DFT results

compound	space group	case	method	remark	result
ScSi3	Pm-3m	-	optB86b-vdW	-	longitudinal wave velocity of the polycrystalline aggregate 6.652 km/s; speed of sound (shear waves, polycrystal) 3.540 km/s; Debye temperature from elastic constants 471.8 K
HfWO5	Pmn21	-1.5% uniaxial strain along [100]	HSE06@PBE	-	computed VBM–CBM gap 2.52 eV
Ba2MoWO8	I-4	-	DFT-PBE	-	computed direct gap E_g,dir 4.179 eV
Ga3P2As	P-3m1	-	DFT-PBEsol	-	E_f -0.06 eV/atom
K3NaCrCl6	R-3m	at 2 GPa	DFT (LDA)	-	V/N 24.2 Å³ per atom
HfGe3O8	P2/m	-	SevenNet-l3i5 (machine-learned potential)	-	E_f -2.05 eV/atom
ThCr2Si2-type BaRu2As2	I4/mmm	-	PW91	-	mean density of states in a window of roughly ±0.2 eV centred on E_F 0.342 states/eV per atom
LaYV2O6	P-3m1	spins ferromagnetic	DFT-PBE	doubtful: it includes the strain energy of another functional's geometry	E_f -2.77 eV/atom
Mo2SSe3	P3m1	-	DFT-PBE	-	computed direct gap E_g,dir 1.189 eV
CdNiCl4	C2/m	+2.4% uniaxial strain along [010], other dimensions held	rVV10	without LO-TO splitting	ω_max(Γ) 236 cm^-1
CrNbS2O10	P4	+3% uniaxial strain along [100]	DFT-PBEsol	-	V/N 11.6 Å³ per atom
CaHgSnSe3	P-6	on the lattice of CaHgGeSe3	DFT-HSE06	-	computed direct gap E_g,dir 1.395 eV
ZrC	P63mc	-	DFT (LDA)	doubtful	mean density of states in a window of roughly ±0.2 eV centred on E_F 0.074 states/eV per atom
Ca2TiSnO6	P4/mmm	-	DFT-PBEsol	-	elastic stiffness constant C33 330.4 GPa; elastic stiffness constant C44 80.63 GPa
Ti7CN6	R-3m	-1.2% uniaxial strain along [0001]	DFT-PBE	-	mean transverse normal strain 0.303 %
NbZrO4	P4/mmm	+3.6% uniaxial strain along [110]	TPSS	-	mean density of states in a window of roughly ±0.2 eV centred on E_F 0.702 states/eV per atom